Calculated properties

r2SCAN meta-GGA run on Hf3NiRhPdAl3 [P-6] finished: heat of formation = -0.80 eV per atom
r2SCAN meta-GGA run on Mg12Ga6Al intermetallic [R-3, no. 148] finished: number of electrons in occupied 4s states per Ga atom = 1.6, gallium 4s band centre (filled states only, Fermi level at zero) = -5.90 eV, number of electrons in occupied 4p states per Ga atom = 2.9, gallium 4p band centre (filled states only, Fermi level at zero) = -2.92 eV, number of electrons in occupied 3p states per Al atom = 3.5, aluminum 3p band centre (filled states only, Fermi level at zero) = -2.52 eV